Simulation summary

HSE predicts that a neutral missing Rh atom in MnRh₂TeO₈ (#10) (calculated in a cell of 24 atoms) has a DOS within ~0.4 eV of EF of 0.052 states/eV per atom, a spin polarisation near the Fermi level of 88.15 %, a net spin magnetization integrated over the cell of 3 Bohr magnetons and a maximum local spin moment of 2.815 Bohr magnetons.
HSE gives GaAlNP (#115) (remark: doubtful: the average over energy may be far from the value at the Fermi level itself, and can even change the other way) a DOS within ~0.4 eV of EF of 0.043 states/eV per atom.
r2SCAN+D3(BJ)-ATM gives Sc₃P (#62) a DOS within ~0.4 eV of EF of 0.892 states/eV per atom.
r2SCAN+D3(BJ)-ATM predicts that Rh₄CuZnGa₂ (#123) has a DOS within ~0.4 eV of EF of 0.584 states/eV per atom.
GGA-PBEsol predicts that As substituting for Al in Co2AlSi2 (P-3m1) (1 in 6) has a DOS within ~0.4 eV of EF of 0.278 states/eV per atom.
r²SCAN gives Se-site Cl (site 1 of 2) in La₈As₃PSe₄ (#166) (substitution level 1/8) a DOS within ~0.4 eV of EF of 0.440 states/eV per atom.
GGA-PBEsol predicts that a neutral missing Ti atom (site 2 of 2) in Ti₄ZnInO₂ (#187) (calculated in a cell of 32 atoms) has a DOS within ~0.4 eV of EF of 0.622 states/eV per atom.
GAM gives VCo3 (Pm-3m) a DOS within ~0.4 eV of EF of 1.208 states/eV per atom.
GGA-PBEsol predicts that Au7Cu2 (P-31m) has a DOS within ~0.4 eV of EF of 0.275 states/eV per atom.
r²SCAN gives a neutral missing Ga atom in CaYIr₂Ga (#5) (calculated in a cell of 35 atoms) a DOS within ~0.4 eV of EF of 0.438 states/eV per atom.
GGA-PBEsol gives NiPd3Au2Zn2 (Fmmm) a DOS within ~0.4 eV of EF of 0.780 states/eV per atom, a spin polarisation near the Fermi level of -19.70 %, a GH of 51.83 GPa, a Hill-averaged Young's modulus of 141.6 GPa, a frequency of the highest optical mode at Γ in the computed cell of 246.6 cm⁻¹ and a maximum local spin moment of 0.354 Bohr magnetons.
AM05 gives Y3InO (P63/mmc) a DOS within ~0.4 eV of EF of 0.845 states/eV per atom.
r2SCAN+SOC gives Zr-site Nb in Zr₂In₉ (#164) (substitution level 1/6) a DOS within ~0.4 eV of EF of 0.406 states/eV per atom.
GGA-PBEsol gives a neutral missing Zn atom in AgZn₂GaO₄ (#121) (calculated in a cell of 32 atoms) a DOS within ~0.4 eV of EF of 0.286 states/eV per atom.
GGA-PBEsol predicts that AuSnBi (#146) has a DOS within ~0.4 eV of EF of 0.473 states/eV per atom.
r2SCAN+SOC gives a neutral missing Mo atom in Mo₄Cr (#87) (calculated in a cell of 25 atoms) a DOS within ~0.4 eV of EF of 0.663 states/eV per atom.
rVV10 predicts that Al substituting for Sn in SnTe2 (P63mc) (1 in 8) has a DOS within ~0.4 eV of EF of 0.655 states/eV per atom.
GGA-PBEsol gives a neutral La vacancy in LaAu2Zn2 (I4/mmm) (25-atom cell) a DOS within ~0.4 eV of EF of 0.534 states/eV per atom.
OFR2 gives Nb-site Cd in NbAu₂ (#191) (substitution level 1/9) a DOS within ~0.4 eV of EF of 0.422 states/eV per atom.
AM05 predicts that a neutral missing Ti atom (site 1 of 4) in Ti₄WAl₂C₃ (#160) (calculated in a cell of 40 atoms) has a DOS within ~0.4 eV of EF of 0.376 states/eV per atom.
r2SCAN+D3(BJ)+SOC predicts that In-site Ta in NaCl-type InAs (substitution level 1/16) has a DOS within ~0.4 eV of EF of 0.432 states/eV per atom.
r²SCAN gives a neutral missing N atom (next to 5 Cr and 1 Ta) in Ta₂NbCr₅N₄ (#99) (calculated in a cell of 48 atoms) (remark: doubtful) a DOS within ~0.4 eV of EF of 0.331 states/eV per atom, a spin polarisation near the Fermi level of -10.36 %, a net spin magnetization integrated over the cell of 7.477 Bohr magnetons and a maximum local spin moment of 2.833 Bohr magnetons.
r²SCAN predicts that TiHf₂NbO₈ (#25) has a DOS within ~0.4 eV of EF of 0.135 states/eV per atom.
r²SCAN gives a neutral missing Si atom in Nb₂PtSi₂ (#127) (calculated in a cell of 30 atoms) a DOS within ~0.4 eV of EF of 0.528 states/eV per atom.
BEEF-vdW predicts that Co3Cu3Sn2 (Pmmm) has a DOS within ~0.4 eV of EF of 0.937 states/eV per atom, a spin polarisation near the Fermi level of -42.12 % and a maximum local spin moment of 0.913 Bohr magnetons.
HSE gives Y-site Ag (8-fold site) in Mn5Si3-type Y₅Si₃ (substitution level 1/30) a DOS within ~0.4 eV of EF of 0.410 states/eV per atom.
GGA-PBEsol gives Pd-site Ga (11-fold site) in Pd₂Ge (#157) (substitution level 1/18) a DOS within ~0.4 eV of EF of 0.215 states/eV per atom.
r²SCAN gives Mo-site W (site 2 of 6) in Nb₂Mo₆C₃N₅ (#156) (doped with 16.7% tungsten) a DOS within ~0.4 eV of EF of 0.308 states/eV per atom.
BEEF-vdW gives TaRu2Rh (P4/mmm) a DOS within ~0.4 eV of EF of 0.965 states/eV per atom.
r²SCAN predicts that Zr₃NiLiCuAl₃ (#190) has a DOS within ~0.4 eV of EF of 0.555 states/eV per atom and a mixing energy relative to Zr₃NiCu₂Al₃ and Zr₃NiLi₂Al₃ in the P6̄2m structure of 8.387 meV/atom.
vdW-DF-cx gives Nb substituting for W in D019 WIr3 (P63/mmc) (1 in 6) a DOS within ~0.4 eV of EF of 0.523 states/eV per atom.
GGA-PBEsol predicts that Y₅Ir₂ (#2) has a DOS within ~0.4 eV of EF of 0.993 states/eV per atom.